First-principles data

1. PtCoGeSi in Pmn21, no. 31: DFT (PBEsol) near-Fermi-level density of states (DOS, window half-width ≈ 0.2 eV) 0.217 states/eV per atom
2. Al4NiPt2Co in I4mm, no. 107, +2% equibiaxial strain in (001): DFT (PBEsol) V/N 13.1 Å³ per atom
3. Sr2HfRuO6 in C2/m: DFT (PBE) V/N 13.2 Å³ per atom
4. VOs2FeO8 in Cmcm, no. 63: PBE+U formation enthalpy -1.73 eV per atom
5. AlB2-type niobium diboride in P6/mmm, no. 191, -1% axial strain in the [0001] direction: r2SCAN meta-GGA near-Fermi-level density of states (DOS, window half-width ≈ 0.2 eV) 0.325 states/eV per atom, average band velocity magnitude at E_F 8.550 10⁵ m/s, strain energy 1.155 meV per atom, applied uniaxial stress (σ > 0 for tension) -3.576 GPa
6. Hf8Al2C3N3 in P3m1: SCAN (remark: doubtful: it includes the strain energy of another functional's geometry) formation enthalpy -1.30 eV per atom
7. CuFeSr2O6 in Fm-3m, no. 225, -1.2% axial strain in the [111] direction: DFT (PBEsol) V/N 11.0 Å³ per atom
8. wurtzite gallium arsenide in P63mc, no. 186: WC (remark: doubtful: the gap is so narrow that the bands may be crossed or inverted) calculated direct band gap 0.053 eV; vs experimental value: GaAs (cubic, F-43m): band gap = 1.42 eV (direct)
9. Hf5Zr3N8 in Cm: DFT (PBEsol) formation enthalpy -1.98 eV per atom
10. NbTa2Si6 in C222, no. 21: DFT (PBEsol) longest center-to-vertex distance in the Nb coordination polyhedron 2.811 Å
11. AlHf2C3 in P-3m1, no. 164: SevenNet-l3i5 (machine-learned potential) min. optical phonon freq. at Γ (imag. as negative) 91.71 1/cm
12. A15 V3Ge in Pm-3n: DFT (PBE) near-Fermi-level density of states (DOS, window half-width ≈ 0.2 eV) 1.474 states/eV per atom